Calculated properties

(11-2)-oriented HgCu2GeTeS3 surface in Cm
functional: r2SCAN+rVV10
E_surf: 0.6 J/m^2

Y2NiIr in Fm-3m, (211) surface, no spin
functional: r2SCAN
E_surf: 1.4 J/m^2

(111)-oriented IrRhP surface in F-43m
functional: r2SCAN
E_surf: 1.9 J/m^2

(110)-oriented AlGaS3 surface in Cc
functional: r2SCAN
remark: may be polar
E_surf: 0.5 J/m^2

(20-3)-oriented In5S7 surface in C2/m
functional: r2SCAN
E_surf: 0.3 J/m^2

(021)-oriented RuFe2Te3Se3 surface in Pmn21, without spin polarization
functional: r2SCAN+rVV10
remark: may be polar
E_surf: 1.2 J/m^2

(30-31)-oriented PF3 surface in P63mc
functional: r2SCAN+rVV10
E_surf: 0.1 J/m^2

(310)-oriented FePaSb surface in F-43m
functional: r2SCAN
E_surf: 1.0 J/m^2

(31-1)-oriented Sn2In4Cd2AsP7 surface in Cm
functional: r2SCAN+rVV10
remark: may be polar
E_surf: 0.8 J/m^2

(211)-oriented inverse trirutile WCr2O6 surface
functional: r2SCAN+U
E_surf: 1.5 J/m^2

zircon-type YAsO4 in I41/amd, (310) surface
functional: r2SCAN
E_surf: 0.9 J/m^2

(10-11)-oriented ordered Hf0.25Zr0.75N surface in P-3m1
functional: r2SCAN
E_surf: 2.2 J/m^2

Sc2SnTe4 in Pnma, (100) surface
functional: r2SCAN
E_surf: 0.3 J/m^2

(20-21)-oriented BaGe4O9 surface in P321
functional: r2SCAN
E_surf: 1.2 J/m^2

(11-23)-oriented AgCsSe surface in P63/mmc
functional: r2SCAN+rVV10
E_surf: 0.4 J/m^2

(10-10)-oriented Ta6Mg3O11 surface in P-3m1
functional: r2SCAN
E_surf: 1.8 J/m^2

(0001)-oriented 2H-NbS2 surface
functional: r2SCAN+rVV10
E_surf: 0.2 J/m^2

(331)-oriented Ir2Si surface in Fm-3m
functional: r2SCAN
E_surf: 2.3 J/m^2

(10-12)-oriented CuPdBa surface in P-6m2
functional: LDA
E_surf: 0.9 J/m^2

Cd3Te2S in Cmc21, (110) surface
functional: r2SCAN
E_surf: 0.3 J/m^2

(101)-oriented TiCs4O4 surface in P-1
functional: r2SCAN
E_surf: 0.2 J/m^2

CuInTe2 in I-42d, (110) surface
functional: r2SCAN+rVV10
E_surf: 0.5 J/m^2

(102)-oriented Cs4RbSiBiAs2 surface in P21/m
functional: r2SCAN
remark: perhaps lowered by a distortion
E_surf: 0.2 J/m^2

(110)-oriented chalcopyrite BeGeAs2 surface
functional: r2SCAN
E_surf: 0.9 J/m^2